DFT results

| Compound | Space group | System | Theory | Remark | Result |
|---|---|---|---|---|---|
| FrRb2Ag3As2 | R-3m | - | MS0 | - | formation energy per atom -0.41 eV per atom |
| monoclinic Pb$_2$Ti$_3$O$_8$ | C2/m, No. 12 | +1.5% biaxial strain parallel to (010), zero out-of-plane strain | PBEsol | without LO-TO splitting | highest-frequency Γ mode without LO–TO splitting 652 cm^-1 |
| trigonal SrInGeH | P3m1, No. 156 | fixed SrInSnH cell | evGW0@r2SCAN | - | theoretical E$_g$ (direct) 0.480 eV |
| trigonal Nb$_3$VP$_4$ | P3m1, No. 156 | - | HSE06 | - | elastic modulus C$_{33}$ 297.4 GPa; elastic modulus C$_{44}$ 165.3 GPa; polycrystalline Poisson's ratio ν (Hill average) 0.268; polycrystalline longitudinal sound velocity 7.303 km/s; aggregate shear-wave velocity V$_S$ 4.110 km/s; θ$_D$^el 549.3 K |
| hexagonal CoCN$_2$ | P6$_3$/mmc, No. 194 | -3% biaxial strain parallel to (0001), zero out-of-plane strain | r2SCAN | - | wavenumber of the lowest-lying optical phonon at the Brillouin zone centre (negative if imaginary) 73.70 cm^-1 |
| Zn5S2SeTe2 | R3m | +1.5% uniaxial strain along [1-100], other dimensions held | GW (G0W0@PBEsol) | - | theoretical bandgap energy 1.14 eV |
| tetragonal MgPt | P4/mmm, No. 123 | - | r2SCAN | - | volume 15.5 Å^3/atom |
| rhombohedral W$_4$Ti$_3$ | R3m, No. 160 | - | PBEsol | without LO-TO splitting | highest-frequency Γ mode without LO–TO splitting 276 cm^-1 |
| tetragonal Mg$_2$YSi$_2$ | I4/mmm, No. 139 | - | TPSS | - | mean density of states in a window of roughly ±0.2 eV centred on E$_F$ 0.420 states/eV per atom |
| V5Fe | P4/mmm | - | PBEsol | - | compression modulus 218 GPa |
| orthorhombic In$_3$NbO$_4$ | Imm2, No. 44 | - | PBEsol | - | formation energy per atom -1.53 eV per atom |
| tetragonal Nb$_4$Mo | I4/m, No. 87 | - | AM05 | - | mean density of states in a window of roughly ±0.2 eV centred on E$_F$ 1.131 states/eV per atom |